Calculated properties

crystal, symmetry, case, functional, remark, result
amorphous HfO2 with 6.7×10¹⁴ OH/cm², -, "1-hexyne adsorbed, surface cell area 1.19 nm²", transition-state theory on HSE06-D3(BJ)//r²SCAN+rVV10, not checked against measurements; one patch of a glass that a learned potential made, Arrhenius E_des for intact molecular desorption at 250 °C 1.03 eV; common logarithm of k_des in s⁻¹ for the molecularly adsorbed species leaving intact at 150 °C 4.8; common logarithm of k_des in s⁻¹ for the molecularly adsorbed species leaving intact at 250 °C 7.2; common logarithm of k_des in s⁻¹ for the molecularly adsorbed species leaving intact at 350 °C 8.8; common logarithm of k_des in s⁻¹ for the molecularly adsorbed species leaving intact at 450 °C 9.9
BiBr2⁺ formation from gas-phase BiBr3 (e⁻ + BiBr3 → BiBr2⁺ + Br + 2e⁻), -, -, CCSD(T)//ωB97X-D3(BJ), not checked against measurements, thermochemical onset at 0 K 10.54 eV
beta-Si3N4, P63/m, "Rh on Si's site, net spin 2 μB at charge -1 and 3 μB at charge -2", r²SCAN + one-dimensional multiphonon theory with HSE06 coupling, "such values missed their lab check badly, and real capture can be far faster", "electron capture cross-section σ_n at 300 K via direct multiphonon emission, defect charge q = -1 before capture 4.7e-22 cm²"
the reaction CH3NH2* → CH3NH* + H* on Si-terminated MnP-type RhSi(011) (axes b < a < c), -, -, RPBE//rev-vdW-DF2, not checked against measurements, reaction energy for separately adsorbed reactants and products 0.00 eV
Ni2Si, "Pnma, no. 62", "randomly distributed O interstitials, concentration of 6.2 per 100 host sites", PBEsol, -, "atomic RMSD from ideal lattice sites 0.18 Å; largest principal strain against the perfect crystal at equal volume (in any cell, uncertain by up to 2 points) 2.1 %; mean number of silicon neighbours around an interstitial 2; mean number of nickel neighbours around an interstitial 3.2"
the reaction Mo(CO)4* → Mo(CO)3* + CO* on Si-terminated Mo3Si(110), -, -, RPBE//rev-vdW-DF2, this method puts whole depositions too far uphill, reaction energy for separately adsorbed reactants and products -0.69 eV
Σ27 (552)[1-10] symmetric tilt grain boundary in bcc W, -, -, RPBE, not checked against measurements, separation energy 4.22 J/m²
"(W + N)-doped rutile TiO2 (8-f.u. cell, 1 Ti replaced with W, 2 O replaced with N)", -, "lowest-energy arrangement identified, zero stress, space group Cm (No. 8), axes of the ideal rutile cell with a ≤ b", PBEsol, the same calculation in PBEsol on the r2SCAN+rVV10 structure missed its lab check, aa component of the electronic dielectric tensor 7.94; optical dielectric constant along the b axis 7.94; optical permittivity ε_∞ along c 9.17
atomic S adsorbate on the Al(111) slab, -, lowest-energy site at a coverage of 2.0 S/nm², rev-vdW-DF2, this method missed its lab check on pure metals, "energy change on adsorbing one sulfur atom from gaseous H2S, leaving H2 in the gas phase (negative if energy is released) -1.87 eV"
CuAl2, "I4/mcm, no. 140", "migration of the sulfur interstitial, H2S/H2 atmosphere with 1 bar of each gas, along the fastest direction [001], extrapolated from the dilute regime assuming no compound forms", r²SCAN+rVV10 + harmonic transition-state theory on rescaled r²SCAN geometries and vibrations, not checked against measurements, log₁₀[Φ/(atoms m⁻¹ s⁻¹)] at 100 °C -3.2; log₁₀[Φ/(atoms m⁻¹ s⁻¹)] at 400 °C 7.1; log₁₀[Φ/(atoms m⁻¹ s⁻¹)] at 800 °C 12.0
"bare Ru(0001) versus methylated amorphous SiO2 (a model of SiOCH), with 2.8 Si-CH3 and 1.4 OH per nm²", -, "initial uptake of RuO4 after the inhibitor thiophene (100 Pa; a layer with a one-molecule gap in each cell wherever it stays), under 10 Pa of precursor", transition-state theory on r²SCAN+rVV10 (no better than guessing on published processes), "this method missed its lab check on sticking probabilities; first steps on ideal surfaces, not a film's selectivity; one patch of a glass that a learned potential made; the slab may have a lower form; this approach missed its lab check on selectivity; uptake on Ru(0001) may be too high; uptake on SiOCH may be too low", base-10 logarithm of the uptake rate on Ru(0001) relative to SiOCH at 150 °C 13.2; base-10 logarithm of the uptake rate on Ru(0001) relative to SiOCH at 250 °C 11.5; base-10 logarithm of the uptake rate on Ru(0001) relative to SiOCH at 350 °C 10.2
Si, -, "Rh_i center, charge 0, spin 1/2, about C2v symmetry, nucleus: Si with 4 Si at 2.35 to 2.36 Å, 4.44 Å from the atom with the most spin, mean of 4 alike", DD-PBE0 on HSE06 geometries, sensitive to the k-mesh, integrated spin magnetization in the atom's Voronoi volume 0.015 electrons
Cu, "Fm-3m, no. 225", "randomly distributed O interstitials, concentration of 5.8 per 100 host sites, no thermal vibrations, isotropic average", LDA + Kubo-Greenwood on PBEsol geometries, not checked against measurements, residual resistivity ρ_0 38.7 μΩ-cm; concentration-normalised residual resistivity of the defects 6.7 μΩ cm per % of sites
low-density amorphous structure of InGaZnO4 at 5.53 grams per cubic centimetre, -, "O atom (bonded to 1 In, 1 Ga and 1 Zn; 2.24 Å from the defect) at interstitial H (charge -1; as a hydroxyl; nearest metals In at 2.5 Å, In at 2.7 Å, Ga at 2.9 Å, In at 3.0 Å and Ga at 3.0 Å)", LAK on r²SCAN geometries, "such values missed their lab check; a learned potential made the glass; it may ionize in a larger cell; metals trap two of the electrons, and in HSE06 such forms are almost never as stable as charge +1", ¹⁷O quadrupolar coupling constant C_Q 5.23 MHz
wurtzite Al0.83Sc0.17N with Ga on 33.3% of the cation sites, -, "stress-free, one quasi-random Al24Ga16Sc8N48 cell, uniform polarization reversal through the layered hexagonal structure", r²SCAN, not checked against measurements, "ferroelectric switching barrier 260.0 meV per formula unit; reaction energy of polarization switching, E_final − E_initial, without dopant rearrangement 1.9 meV per formula unit"
Rh, Fm-3m, Nb on Rh's site, r²SCAN + defect scattering theory, -, specific residual resistivity (dilute limit) 2.39 μΩ cm per at.%
vacuum-separated Hf0.5Zr0.5O2 (110) slab containing 6 cation planes and constructed from the tetragonal structure (space group P42/nmc), -, "indexed on a 3.6 × 3.6 × 5.2 Å cell, Hf and Zr in alternate planes, at +3% biaxial strain, bare, held to its symmetry", HSE06 on r²SCAN+rVV10 geometries, this method missed its lab check; keeps its phase only while its symmetry is held; the k-mesh can miss a band edge, mean bulk-based ionization potential (IP) of the top and bottom surfaces 8.56 eV
amorphous In-Zn-O with In:Zn = 1:5, -, "Zn atom (bonded to 4 O; 3.96 Å from the defect) at an O vacancy holding two H (charge +2; as one H on metal and a hydroxyl; the missing O was bonded to 3 In; nearest metals In at 2.1 Å, In at 2.2 Å, In at 2.9 Å, Zn at 3.5 Å and In at 3.6 Å)", HSE06 on r²SCAN geometries, such values missed their lab check; a learned potential made the glass, ⁶⁷Zn NQCC (C_Q) -5.0 MHz
an SnS-type monolayer of SnS, -, "at -2% biaxial strain, relaxed from a polar start", r²SCAN+rVV10, not checked against measurements, lattice period along the armchair axis 4.249 Å; unit-cell length along the zig-zag direction 3.885 Å; thickness between the outermost atomic planes 3.05 Å; ferroelectric displacement of the metal atoms in the armchair direction 0.369 Å; in-plane polarization P_2D 322 pC/m; metal-ion effective charge averaged over its polar off-centering 4.5 e
amorphous-phase Ga2O3, -, "Ga atom (bonded to 5 O at 1.92 to 1.99 Å), sample 3, generated by quenching, no defect introduced", LAK on r²SCAN geometries, such values missed their lab check; a learned potential made the glass, ⁷¹Ga quadrupolar coupling constant C_Q 21.0 MHz
ZnO, -, "Cu_i center, +1 charge state, 1 × 10²⁰ defects per cm³, excluding phonon scattering by free carriers", r²SCAN + T-matrix and Boltzmann transport, this method missed its lab check on dopants that give free carriers; the defect's scattering is probably a little low; the longest shear waves are probably too slow, mean phonon-defect scattering rate τ⁻¹ at a frequency of 0.5 THz 0.063 ns⁻¹; mean phonon-defect scattering rate τ⁻¹ at a frequency of 1 THz 1.0 ns⁻¹
"Si:ZrO2 in the monoclinic P21/c structure at 6.25% cation substitution, the dopants filling consecutive adjacent cation planes normal to the polar phase's c axis", -, "supercell of Zr30Si2O64, σ_ij = 0 for all components", HSE06 on r²SCAN+rVV10 geometries, not checked against measurements; the monoclinic phase is strongly distorted, relative energy with respect to the ferroelectric Pca2_1 phase -69.8 meV per formula unit
CuBi, "Pmma, no. 51", "r2SCAN cell and atomic positions, with c > a > b", LAK, "without dispersion, so weakly bound layers or chains may lie too far apart", "specific Sharvin conductance, (001) plane 0.120 ×10¹⁵ S/m²; specific Sharvin conductance, (100) plane 0.517 ×10¹⁵ S/m²; specific Sharvin conductance, (010) plane 0.425 ×10¹⁵ S/m²; specific Sharvin conductance, (110) plane 0.458 ×10¹⁵ S/m²; specific Sharvin conductance, (101) plane 0.449 ×10¹⁵ S/m²; specific Sharvin conductance, (011) plane 0.388 ×10¹⁵ S/m²"
"EtOH adsorbed on Ru(0001), with a quarter layer of O in hcp hollows (2×2)", -, "non-dissociative adsorption, θ = 0.99 nm⁻²", r²SCAN+rVV10, -, net charge of the adsorbed species by Bader partitioning 0.07 e; work function shift upon adsorption -0.95 eV